formula	space group	system	theory	remark	result	expt.
S1 Se1 Sn1	P3m1	on the lattice of GeSSe	PBE+D3(BJ)	-	C44 16.53 GPa	-
Co1 Pt1 Si1	P6_3/mmc	-	SevenNet-l3i5 (machine-learned potential)	-	C44 60.51 GPa; Voigt-Reuss-Hill Poisson ratio ν_VRH 0.407; longitudinal acoustic velocity (polycrystalline average) 5.289 km s⁻¹; transverse acoustic velocity vT in polycrystalline form 2.094 km s⁻¹; Debye temperature from elastic wave velocities 303.3 K	-
wurtzite GaAs	-	-	CHGNet 0.3.0 (machine-learned potential)	-	C44 0.75 GPa; Voigt-Reuss-Hill Poisson ratio ν_VRH 0.404; Vickers hardness (empirical model) 0.800 GPa; longitudinal acoustic velocity (polycrystalline average) 2.560 km s⁻¹; transverse acoustic velocity vT in polycrystalline form 1.028 km s⁻¹; Debye temperature from elastic wave velocities 120.2 K	GaAs (F-43m): Poisson's ratio = 0.24, longitudinal speed of sound = 5.09 km/s (298 K), transverse speed of sound = 3.35 km/s (single crystal, 300 K, piezoelectrically active shear mode); GaAs (cubic, F-43m): Knoop hardness = 750 kgf/mm² (298 K); GaAs (zincblende, F-43m): Debye temperature = 344 K (300 K)
WMoS2Te2	P-6m2	-	r2SCAN+rVV10	doubtful	C44 17.16 GPa; Voigt-Reuss-Hill Poisson ratio ν_VRH 0.204	-